Simulation summary

- a free-standing (010) film of 8 cation layers cut from polar orthorhombic (Pmn21) HfO2, indexed on a 3.4 × 5.1 × 3.8 Å cell, bare: one-shot HSE06 on r²SCAN+rVV10 orbitals and geometries (remark: not checked against measurements; it may have no barrier to the lower form; only metastable; the k-mesh can miss a band edge) average ionization potential of the two surfaces 9.02 eV, E_ea averaged over the two sides 3.08 eV, calculated bandgap (counting any surface states) 5.94 eV
- tetragonal (P42/nmc) Hf0.5Zr0.5O2 with Y on 12.5% of the cation sites and compensating vacancies on 3.12% of the O sites, clamped to the polar phase's (111) plane at +2% biaxial strain, in its own lowest orientation, one quasi-random Hf14Zr14Y4O62 cell: DFT (PBEsol) (remark: not checked against measurements; the tetragonal cell is distorted, and is tetragonal only on average) average high-frequency dielectric constant ε_∞ 5.15
- acid-assisted Si–Br hydrolysis of SiH₃-Br in water (acid: H₃O⁺), 3 additional explicit water molecules, 1 M etchant, associative mechanism: DLPNO-CCSD(T)/CBS//B3LYP-D4 plus ωB97M-V/SMD solvation (remark: this method missed its lab check; the change with temperature is unreliable; rough, as its top isn't a saddle; probably too high, as the hydronium must stay beside the bond) log10 of the pseudo-first-order Eyring rate constant per bond in s⁻¹ at 80 °C and 1 mol/L etchant 2.1, log10 of the pseudo-first-order Eyring rate constant per bond in s⁻¹ at 160 °C and 1 mol/L etchant 2.4
- transition state for the gas-phase ligand-exchange reaction TiI₄ + BCl₃ → TiClI₃ + BCl₂I, reaction step 1 of 2 on the singlet potential energy surface: ωB97X-D3(BJ) magnitude of the imaginary wavenumber 97 cm^-1, total Hirshfeld charge of the reactant 1 fragment 0.04 e
- reaction Mo((CH3)3CN)2(N(CH3)2)2* → Mo((CH3)3CN)(N(CH3)2)2* + (CH3)3CN* on Mo(321): harmonic transition-state theory on RPBE//rev-vdW-DF2 (remark: no saddle was found on the path) base-10 logarithm of the forward reaction rate constant in s⁻¹ at 200 °C 6.0, base-10 logarithm of the forward reaction rate constant in s⁻¹ at 300 °C 7.1, base-10 logarithm of the forward reaction rate constant in s⁻¹ at 400 °C 7.9, log10 of the reverse rate constant in s⁻¹ at 300 °C, per site at unit coverages -12.9, log10 of the reactive sticking coefficient at 300 °C -9.1
- fluorinated β-phase Ga₂O₃(010) with 11.6 F per square nanometre, reaction Ga* + 3 F* + Sn(acac)2(g) → Ga vacancy + GaF2(acac)(g) + SnF(acac)(g) at a top Ga atom (originally bonded to 3 F and 2 O), periodic surface cell, 1.37 nm² in area: RPBE//r²SCAN+rVV10 (remark: r2SCAN+rVV10 missed its lab check on which materials etch; the surface is metastable, as it has a lower form) ΔE_rxn per atom removed (overall reaction) 0.91 eV
- the aqueous cleavage of the Si-Ge bond of SiH2F-GeH3 (a cluster model of SiGe) by HF, 3 further explicit waters, etchant at 1 mol/L, associative path: ωB97M-V/SMD//B3LYP-D4 (remark: this method missed its lab check) complexation free energy at 25 °C (reactant complex minus separated reactants) 25.3 kJ/mol, ΔG_TS1 referenced to the separate reactants (Si–F bond making and H transfer, T = 25 °C) 31.3 kJ/mol, free energy of intermediate 1 (adduct) at 25 °C with respect to the separated reactants 25.8 kJ/mol, Gibbs free energy change ΔG on going from the separated reactants to the second TS (Si–Ge scission) at 25 °C 70.0 kJ/mol, ΔG of the second intermediate vs. separated reactants (bond broken, new group bound to the center, 25 °C) 50.5 kJ/mol, Gibbs free energy of TS3 (2 H transfers) relative to the separated reactants at 25 °C 58.1 kJ/mol
- C11b WSi2(110) / 4 atomic planes of rock-salt TiN(001) / C11b WSi2(110) junction, bottom-up layer order, 6:12:6 surface meshes in the common cell, largest strain 2.3%, in-plane misorientation of close-packed rows 3° between layers 1 and 2 and 3° between layers 2 and 3: DFT (r2SCAN) (remark: this method missed its lab check; an idealized interface) work of adhesion between the TiN and the upper WSi₂ 1.38 J/m²
- dangling bond on a Si atom with two Si-Ge bonds and one Si-O bond near the interface of a HfO₂/SiO₂ gate stack on Si₀.₇₅Ge₀.₂₅(001) pseudomorphically strained to Si, 0.4 Å into the Si0.75Ge0.25 from interface 4, the lower (001) face of Si0.75Ge0.25 against SiO2, total charge 0, reaction: Si-H + NH3 → Si-NH2 + H2: HISS (remark: one path at one site in one model; the molecule starts bonded to another atom; the products have a lower arrangement; not checked against measurements) reaction energy, ΔE 1.46 eV
- elementary step SiCl₃N(CH₃)₂* + * → SiCl₂N(CH₃)₂* + Cl* on tetragonal WSi₂(112) with Si termination: RPBE//rev-vdW-DF2 (remark: the reactant is unbound in this method, so this means little) forward activation barrier from the adsorbed reactant 0.81 eV
- bare α-Al2O3(0001), F atom (bonded to Al of the surface; 2.3 Å above the adsorbate-free surface's top heavy atom) of reacted WF6 (split into F4W (on Al and O) and 2 × F (on Al)), coverage 0.73 per nm²: PBEsol ΔSCF on r²SCAN+rVV10 geometries (remark: its lab check passed, but had no case like this; other products may be lower) binding energy E_b of the fluorine 1s level with respect to the vacuum level of the surface without adsorbates (calibrated to one measured line) 689.40 eV
- HfZrO4 (Pc), vacancy of O next to a vacancy of Zr, an ordered alloy, in its lowest form at each charge: HSEsol (remark: not checked against measurements) ΔV_rel (q = -4, E_F = E_V) 8.7 Å3, relaxation volume ΔV_rel of the -4 charge state, Fermi energy at the conduction band edge -0.3 Å3, change in formation energy per unit tensile biaxial strain in the (001) plane for charge state -4 with the Fermi level at the valence band maximum -103 meV/%, strain derivative of the defect formation energy under uniaxial tension along [100], charge state -4, Fermi level at the VBM 53 meV/%
- the aqueous cleavage of the Si-N bond of SiF3-NH2 (a cluster model of silicon nitride) by HF, 3 further explicit waters, etchant at 1 mol/L, associative path: LC-ωPBE-D3(BJ)/SMD//B3LYP-D4 (remark: this method missed its lab check) complexation free energy at 25 °C (reactant complex minus separated reactants) 31.2 kJ/mol, first transition-state Gibbs energy referenced to infinitely separated reactants (silicon–fluorine bond formation and 2 hydrogen transfers, 25 °C) 35.3 kJ/mol, free energy of intermediate 1 (adduct) at 25 °C with respect to the separated reactants -2.9 kJ/mol, G(INT2, adduct) − G(separated reactants) at 25 °C -52.2 kJ/mol, Gibbs energy of the third activated complex (Si-O bond forming) minus the summed Gibbs energies of the individual reactants at 25 °C -37.0 kJ/mol, Gibbs energy of the third reaction intermediate (adduct) minus the summed Gibbs energies of the individual reactants at 25 °C -78.4 kJ/mol
- aqueous-phase [TeOF₃(OH)₂]−, geometry: octahedral, multiplicity: 1: ωB97M-V/SMD//B3LYP-D4 with no outer waters E(HOMO) -10.982 eV, orbital energy of the possibly diffuse LUMO -0.581 eV, implicit solvation energy -269.0 kJ/mol, dipole moment about the center of mass 7.44 D
- a regular Zn-O bond near the interface of amorphous HfO2 on amorphous InGaZn4O7, 1.9 Å into the amorphous InGaZn4O7 from interface 2, total charge 0, reaction: Zn-O + H2 → Zn-H + H-O: HSE06 + transition-state theory with a kT/h prefactor (remark: one path at one site in one model; may include a change elsewhere in the stack; not checked against measurements) log10 of the zero-point-energy-corrected forward reaction frequency in Hz (s⁻¹) at 125 °C 4.3, log10 of the zero-point-energy-corrected forward reaction frequency in Hz (s⁻¹) at 400 °C 8.0
- ferroelectric orthorhombic ZrO₂, Ce substituting for Zr: hybrid DFT (HSE06) (remark: the carriers may be the host's own; a charge may not be stable; not checked against measurements) highest stable charge q 2 e
- mono-Br-terminated Si(100)-(2×1) (one Br bonded to each dimer atom), etch step (*Si)2SiBr2 + HBr(g) → (*Si)SiBr3 + *SiH (HBr breaking the Si-Si back bond; once the site has reacted with 1 HBr), periodic surface cell, 1.18 nm² in area: rev-vdW-DF2//r²SCAN+rVV10 (remark: not checked against measurements; includes the strain of a crowded layer) E_ads of the reactant prior to reaction (more negative = stronger binding) -0.22 eV, ΔE_rxn (separated reactants → product) -0.13 eV
- amorphous mixed oxide of indium, gallium and zinc in the atomic proportions 1:1:4, Ga atom (neighbours O at 1.85, 1.86, 1.87 and 1.90 Å; nearest metal Zn at 3.07 Å), non-defective cell, melt-quench realization 2: LAK ΔSCF on r²SCAN geometries (remark: not checked against measurements; a learned potential made the glass) Ga 2p core-level shift (CLS) from the mean Ga binding energy in the pristine film -0.07 eV
- zincblende CdS (#216), W substituting for Cd, under the most favourable growth conditions for the dopant, Δμ_W = 0 eV and Δμ_Cd = -0.26 eV relative to the elemental phases: r²SCAN with HSE06 band edges (remark: not checked against measurements) formation energy at the VBM for charge state +2 -0.24 eV, formation energy at the VBM for charge state +1 1.57 eV, formation energy for E_F in the middle of the band gap 1.86 eV
- one O2 molecule on free-standing pristine graphene, physisorbed: r²SCAN+rVV10 centre-of-mass height above the mid-plane of the sheet 3.08 Å, acute angle between the molecule's axis and the sheet's normal 89 degrees, sum of the net atomic Bader charges in the molecule -0.02 e, distance between the closest pair of molecule O and sheet C atoms 3.20 Å, O-O bond length in the molecule 1.225 Å, maximum displacement d_max of any atom in the sheet 0.02 Å
- unsupported (101̄0) nanosheet of 6 cation layers taken from the wurtzite polymorph of AlN (P6_3mc), double-sided adsorption, 2 HF per side per (2×1) cell of 31 Å²: r²SCAN on r²SCAN+rVV10 geometries (remark: not checked against measurements) surface formation energy (mean of both faces, relative to the crystal and free HF at 0 K) -1.33 J/m², formation energy from bulk wurtzite (P63mc) and free HF molecules at 0 K -213.9 meV per cation, integral adsorption energy per HF, starting from the uncovered film (negative for exothermic uptake) -3.639 eV
- SiO₂ on Si₀.₇₅Ge₀.₂₅(001) pseudomorphic to Si, Si atom (bonded to 1 H at 1.46 Å, 1 O at 1.64 Å and 2 Si at 2.33 to 2.35 Å; 0.7 Å into the Si0.75Ge0.25 from the interface) in a stack: PBEsol ΔSCF on HSE06 geometries (remark: atoms' shifts narrowly missed their lab check; one small model of the interface; the alloy is an ordered stand-in; the frozen core made Si's shifts 12% too large in test molecules) Si 2p core-level shift with respect to the mean binding energy in the Si₀.₇₅Ge₀.₂₅ interior 0.78 eV, Si 2p BE shift due to initial-state effects, relative to the average BE inside the Si₀.₇₅Ge₀.₂₅ 0.18 eV, ΔBE(Si 2p) from final-state screening (vs. Si₀.₇₅Ge₀.₂₅ interior average) 0.60 eV
- Y3InC (Pm-3m), r2SCAN structure: PBEsol + Boltzmann transport with a constant mean free path (remark: the same calculation in r2SCAN missed its lab check; its Fermi surface is small, so slight doping could change this greatly) apparent carrier concentration from the magnitude of the mean Hall coefficient at 295 K 0.0448 ×10²² cm⁻³, Hall mobility at 295 K divided by the mean free path in nm 4.79 cm²/Vs
- amorphous InGaZnO₄, O atom (bonded to 1 In and 3 Ga; to 1 In and 2 Ga without the defect; 3.92 Å from the defect) at an O vacancy holding two H (charge +2; as one H on metal and a hydroxyl; the missing O was bonded to 2 Ga and 1 Zn; nearest metals Ga at 2.0 Å, Zn at 2.1 Å, Ga at 2.5 Å, Ga at 3.1 Å and In at 3.4 Å): DFT (r2SCAN) (remark: not checked against measurements; a learned potential made the glass; without the cell's charged background, about 0.2 eV higher per unit of positive charge; with the core hole its sign may differ) O 1s binding energy shift without final-state effects, relative to the O average in the defect-free film 0.43 eV, O 1s binding energy shift without final-state effects, relative to the same atom in the absence of the defect 0.54 eV